ordered Mg0.5Zn0.5O (space group P4/mmm, #123), +3% biaxial strain in the (001) plane, other dimensions held; GGA-PBEsol; ⟨dNN⟩: 2.119 Å; smallest first-neighbour distance of magnesium: 2.119 Å; longest Mg bond length in the first coordination shell: 2.188 Å
hcp Mg (space group P63/mmc, #194), -3.6% biaxial strain in the (11-20) plane, other dimensions held; GGA-PBEsol; ⟨dNN⟩: 3.068 Å; smallest first-neighbour distance of magnesium: 3.068 Å; longest Mg bond length in the first coordination shell: 3.169 Å